First-principles data

## Hf2TaSe6 (R-3), sheet, 1 layer
r²SCAN+D3(BJ) results
formation energy: -1.2 eV atom⁻¹

## InAlO$_3$ (11$\bar{2}$0) (R3c), film thickness 5.1 Å
DFT-HSE06 results
computed lowest direct bandgap: 3.161 eV

## thortveitite-type In$_2$Ge$_2$O$_7$, Pt$_{\mathrm{In}}$ center, substitution level 1/6
DFT-PBEsol results
substitutional energy: 4.5 eV

## La$_4$AgAl (P4/mmm), neutral Vac$_{\mathrm{La}}$ center (next to 1 Ag, 4 Al and 9 La), 24-atom supercell
DFT-r2SCAN results
DOS within ~0.4 eV of E$_F$: 0.991 states/eV per atom

## MgHf$_4$N$_5$ (110) (I4/m), film thickness 10.0 Å
DFT-r2SCAN results
work function φ: 2.7 eV

## Hf$_2$NiAsP (10$\bar{1}$0) (P6$_3$/mmc), film thickness 13.0 Å
DFT-r2SCAN results
DOS within ~0.2 eV of E$_F$: 0.320 states/eV per atom

## CaLaPTe (11$\bar{2}$0) (R3m), film thickness 15.1 Å
DFT-r2SCAN results
E$_{vac}$ − E$_{VBM}$: 4.0 eV

## Ba2Sb2AsP3 (P1)
MACE-MPA-0 (machine-learned potential) results
transverse sound velocity v$_t$ of the polycrystalline aggregate: 1.747 km/s
Θ$_D$ (elastic): 188.9 K

## TaSn2S3TeSe2 (Cm)
rev-vdW-DF2 results
mean atomic volume: 25 A^3/atom

## ordered PtSe$_{1.5}$Te$_{0.5}$ (P2$_1$/m), two-dimensional (2D) nanosheet, 1-layer
DFT (LDA) results
E$_{vac}$ − E$_{VBM}$: 5.4 eV

## YIrZn (100) (Cmcm), film thickness 8.3 Å
r²SCAN+SOC results
DOS within ~0.2 eV of E$_F$: 0.438 states/eV per atom

## MgLa$_7$ (Fm$\bar{3}$m), neutral Vac$_{\mathrm{Mg}}$ center, 32-atom supercell, Mg-rich conditions
DFT-HSE06 results
remark: doubtful: it includes the strain energy of another functional's geometry
E$_f$: 1.9 eV

## Mg$_6$AuBi$_2$ (P$\bar{6}$2m)
DFT (LDA) results
DOS within ~0.4 eV of E$_F$: 0.280 states/eV per atom

## Rh$_2$PdSb (I4/mmm), Ni$_{\mathrm{Rh}}$ center, substitution level 1/16
DFT-r2SCAN results
lattice parameter a: 4.149 Å
unit-cell parameter c: 7.135 Å
⟨d⟩ from the doped site to its 12 NNs: 2.766 Å
change in average atomic volume: -0.523 %

## Lu$_2$ZrTiO$_7$ (Imma)
DFT-PBEsol results
median energy of optical transitions: 7.638 eV
directionally averaged hole effective mass (harmonic mean): 1.103 m₀

## FeNbGe$_2$ (P4/nmm)
DFT-HSE06 results
computed bandgap energy: 0.0 eV